unfunctionalized TiN(100), ordered monolayer of the thiol C11H25NS (R-SH → RS* + ½ H2, R = 11-aminoundecyl), coverage 3.2 molecules nm⁻², 2 per surface cell | rev-vdW-DF2 (remark: this kind of calculation missed its lab check; such tilts were far too large) | mean θ_tilt (tail axis to surface normal) 56 degrees
unmodified ruthenium (0001), ordered monolayer of the phosphonic acid C6H6F9O3P (R-PO(OH)2 → RPO3H* + ½ H2, R = 1H,1H,2H,2H-perfluorohexyl), coverage 3.17 molecules nm⁻², 2 per surface cell | rev-vdW-DF2 (remark: this kind of calculation missed its lab check; such tilts were far too large) | mean θ_tilt (tail axis to surface normal) 49 degrees
unfunctionalized MgO(100), ordered monolayer of the sulfonic acid C8H18O3S (R-SO3H → RSO3* + H*, R = octyl, H* on a surface anion), coverage 4.55 molecules nm⁻², 2 per surface cell | rev-vdW-DF2 (remark: this kind of calculation missed its lab check; such tilts were far too large) | mean θ_tilt (tail axis to surface normal) 38.5 degrees
unfunctionalized RuAl(110), ordered monolayer of C6H6O (R-OH → RO* + ½ H2, R = phenyl), coverage 3.19 molecules nm⁻², 2 per surface cell | rev-vdW-DF2 (remark: this kind of calculation missed its lab check; r2SCAN+rVV10's magnetism here may be an artefact; such tilts were far too large; a ring has leant over, and binds through its carbons) | mean θ_tilt (tail axis to surface normal) 47 degrees
bare CoSi2(111), ending in a Si-Co-Si trilayer, ordered monolayer of the amine C10H6F17N (R-NH2 → RNH2*, R = 1H,1H,2H,2H-perfluorodecyl), coverage 2.34 molecules nm⁻², 2 per surface cell | rev-vdW-DF2 (remark: this kind of calculation missed its lab check; such tilts were far too large) | mean θ_tilt (tail axis to surface normal) 53.5 degrees
unfunctionalized TiC(100), ordered monolayer of the phosphonic acid C4H11O3P (R-PO(OH)2 → RPO3H* + ½ H2, R = butyl), coverage 3.06 molecules nm⁻², 2 per surface cell | rev-vdW-DF2 (remark: this kind of calculation missed its lab check; such tilts were far too large) | mean θ_tilt (tail axis to surface normal) 70 degrees
unmodified tantalum (110), ordered monolayer of the phosphonic acid C11H25O4P (R-PO(OH)2 → RPO3H* + ½ H2, R = 11-hydroxyundecyl), coverage 3.72 molecules nm⁻², 2 per surface cell | rev-vdW-DF2 (remark: this kind of calculation missed its lab check; such tilts were far too large) | mean θ_tilt (tail axis to surface normal) 50.5 degrees
bare RuO2(110), ordered monolayer of the phosphonic acid C8H19O3P (R-PO(OH)2 → RPO3H* + H*, R = octyl, H* on a surface anion), 5.1 molecules per nm², 2 per cell | rev-vdW-DF2 (remark: this kind of calculation missed its lab check; r2SCAN+rVV10's magnetism here may be an artefact; such tilts were far too large; not every molecule is bonded to the surface; protons moved, so the layer isn't quite the equation's product; without spin, though the layer may be magnetic) | mean θ_tilt (tail axis to surface normal) 24.5 degrees
bare m-ZrO2(001) surface, ordered monolayer of the amine C18H39N (R-NH2 → RNH2*, R = octadecyl), coverage 2.48 molecules nm⁻², 2 per surface cell | rev-vdW-DF2 (remark: this kind of calculation missed its lab check; such tilts were far too large; includes a rearrangement of the surface) | mean θ_tilt (tail axis to surface normal) 62.5 degrees
unmodified copper (100), ordered monolayer of the amine C6H7N (R-NH2 → RNH2*, R = phenyl), coverage 4.51 molecules nm⁻², 2 per surface cell | rev-vdW-DF2 (remark: this kind of calculation missed its lab check; such tilts were far too large; not every molecule is bonded to the surface) | mean θ_tilt (tail axis to surface normal) 48.5 degrees
unfunctionalized GaN(10-10), ordered monolayer of the phosphonic acid C8H19O3P (R-PO(OH)2 → RPO3H* + H*, R = octyl, H* on a surface anion), coverage 2.43 molecules nm⁻², 2 per surface cell | rev-vdW-DF2 (remark: this kind of calculation missed its lab check; such tilts were far too large; protons moved, so the layer isn't quite the equation's product) | mean θ_tilt (tail axis to surface normal) 66 degrees